| Crystal | Case | Functional | Remark | Result |
|---|---|---|---|---|
| one yttrium atom on an unsupported 1H-MoTe2 monolayer with a pair of tellurium vacancies stacked directly above one another in the two faces | at the saddle point for penetration through the sheet | r2SCAN+rVV10 | - | energy penalty for distorting the sheet 2.44 eV |
| single Ca adatom on free-standing monolayer h-BN containing a B monovacancy with its 3 edge atoms substituted by O | at the saddle point for penetration through the sheet | r2SCAN+rVV10 | - | energy penalty for distorting the sheet 7.83 eV |
| one Mg atom on a substrate-free GaSe single layer with an isolated Se vacancy in the uppermost Se plane | at the saddle point for penetration through the sheet | r2SCAN+rVV10 | - | energy penalty for distorting the sheet 2.38 eV |
| lone ruthenium atom on a free-standing one-layer 1H-MoSe2 membrane with one missing Se atom in the top face | at the saddle point for penetration through the sheet | r2SCAN+rVV10 | - | energy penalty for distorting the sheet 4.89 eV |
| isolated W atom on a suspended pristine 1T-PtS2 monolayer | at the saddle point for penetration through the sheet | r2SCAN+rVV10 | - | energy penalty for distorting the sheet 6.34 eV |
| one Mg atom on free-standing monolayer 1H-WSe2 with two Se vacancies, one in each face and as close as they can be | at the transition state for passing through | r2SCAN+rVV10 | - | energy penalty for distorting the sheet 4.36 eV |
| one Rh atom on a perfect hexagonal SiO2 bilayer sheet without a substrate | at the saddle point for penetration through the sheet | r2SCAN+rVV10 | - | energy penalty for distorting the sheet 0.17 eV |
| one potassium atom on a free-standing, defect-free hexagonal BN monolayer | at the saddle point for penetration through the sheet | r2SCAN+rVV10 | - | energy penalty for distorting the sheet 12.92 eV |
| Mo adatom on a free-standing 1T-TiS2 monolayer with a nearest-neighbour S divacancy across the layer, one vacancy in the top and one in the bottom face | at the saddle point for penetration through the sheet | r2SCAN+rVV10 | - | energy penalty for distorting the sheet 0.93 eV |
| isolated Y atom on a suspended pristine 1T-PtS2 monolayer | at the saddle point for penetration through the sheet | r2SCAN+rVV10 | - | energy penalty for distorting the sheet 5.96 eV |
| one Bi atom on free-standing monolayer 1T-SnS2 with one S vacancy in the upper face | at the transition state for passing through | r2SCAN+rVV10 | - | energy penalty for distorting the sheet 2.62 eV |
| one Kr atom on free-standing monolayer h-BN with a four-atom hole (one N and its three neighbours) whose 6 rim atoms are replaced by O | at the transition state for permeation | r2SCAN+rVV10 | - | ΔE_def of the membrane 0.65 eV; M_tot (spin) 0.00 Bohr magnetons |
| K adatom on a free-standing 1T-PtSe2 monolayer with a nearest-neighbour Se divacancy across the layer, one vacancy in the top and one in the bottom face | at the saddle point for penetration through the sheet | r2SCAN+rVV10 | - | energy penalty for distorting the sheet 2.75 eV |
| K adatom on free-standing 1H-TaS2 monolayer with a Ta monovacancy | at the saddle point for penetration through the sheet | rev-vdW-DF2 | - | energy penalty for distorting the sheet 1.05 eV |
| one Fe atom on free-standing monolayer 1T-PtS2 with one S vacancy in the upper face | at the transition state for passing through | r2SCAN+rVV10 | - | energy penalty for distorting the sheet 2.59 eV |
| one Ir atom on defective free-standing monolayer 1H-MoS2 (a single V_S in the upper face) under 6% biaxial tension | at the saddle point for penetration through the sheet | r2SCAN+rVV10 | - | energy penalty for distorting the sheet 2.29 eV |
| one Fe atom on free-standing pristine monolayer h-BN | at the transition state for passing through | r2SCAN+rVV10 | - | energy penalty for distorting the sheet 10.51 eV |
| one Rh atom on free-standing monolayer 1H-MoS2 with one S vacancy in the upper face, at 6% biaxial tension | at the transition state for passing through | r2SCAN+rVV10 | - | energy penalty for distorting the sheet 2.07 eV |
| one Na atom on free-standing monolayer 1H-MoTe2 with O in place of one Te of the upper face | at the transition state for passing through | r2SCAN+rVV10 | a lower path may be missing | energy penalty for distorting the sheet 4.00 eV |
| one Sc atom on free-standing monolayer 1H-MoSe2 with one Se vacancy in the upper face | at the transition state for passing through | r2SCAN+rVV10 | - | energy penalty for distorting the sheet 5.24 eV |
| one Ni atom on free-standing monolayer 1T-SnS2 with one S vacancy in the upper face | at the transition state for passing through | r2SCAN+rVV10 | - | energy penalty for distorting the sheet 0.35 eV |
| one Li adatom on free-standing graphene with a H-saturated four-atom hole (one C and its three neighbours removed), one H per each of 6 edge atoms | at the saddle point for penetration through the sheet | r2SCAN+rVV10 | - | energy penalty for distorting the sheet 0.27 eV |
| Ca adatom on free-standing 1L 1H-MoS2 with a V_Mo + 3V_S defect complex of adjacent sites, cut from the upper face | at the saddle point for penetration through the sheet | r2SCAN+rVV10 | - | energy penalty for distorting the sheet 1.96 eV |
| one Nb atom on free-standing monolayer 1H-WSe2 with two Se vacancies, one in each face and as close as they can be | at the transition state for passing through | r2SCAN+rVV10 | - | energy penalty for distorting the sheet 4.30 eV |